Simulation summary

At the r2SCAN+rVV10 level, Cs3PdO2 (space group Pnnm) shows an E_form of -1.04 eV/atom. According to r2SCAN, Ba2Ce3O8 (space group C2/m) has a nearest-neighbour bond length d(Ce–O) of 2.21 angstrom and a nearest-neighbour bond length d(Ba–O) of 2.65 angstrom.